When a neutral Ni monovacancy in NiMgO2 (space group P4/mmm) is calculated with r²SCAN+U, the change in total cell magnetization due to one vacancy is 0.00 μ_B.
We ran PBEsol on Ti4SiB7 (space group Pmmm) and found that its total magnetic moment per atom is 0.0 μ_B/atom.
We ran a search for surface states (r²SCAN+rVV10) on La3AsTe3 (space group R3c) (face: (1 1 0), atoms: as cut) and found that its theoretical surface band gap is 0.94 eV.
When a neutral N monovacancy in Be16Mg7N15 (space group C2/m) (under nitrogen-rich conditions) is calculated with r2SCAN, the formation energy E_f is 2.2 eV.